Simulation summary

## AgCuSn (F-43m), (110) surface, 8.6 Å film
optB86b-vdW results
calculated energy gap: 0.0 eV

## WNi2Cu (P4/mmm, no. 123), (110) face, 7.5 Å thin film
DFT (LDA) results
electronic density of states near the Fermi level (within about 0.2 eV): 0.680 states/eV per atom